Computed values

crystal & case & functional & remark & infrared intensity (per cell, field normal to the surface) [km/mol] \\
\hline
Si(100)-2×1 saturated with one NH2 and one H per dimer (NH2 groups aligned on one side of the row) & band of the rock of NH2 bonded to Si (2 modes per cell) at the reacting site after the step N-H* + HfCl4 → N-HfCl3* + HCl, 1.2 nm² cell & r2SCAN+rVV10 & not checked against measurements; this method's intensities are noisy on Si and Ge, and weak ones by twofold or more; the product may have lower forms & 6.2 \\
amorphous SiO2 with 4.1 OH per nm² & band of the O-H stretch of hydrogen-bonded OH bonded to Si (2 modes per cell) at the reacting site after the step O-H* + Si(nPr)(OMe)3 → O-Si(nPr)(OMe)2* + MeOH, 1.5 nm² cell & r2SCAN+rVV10 & not checked against measurements; one small patch, and a learned potential made the glass; the product may have lower forms & 400 \\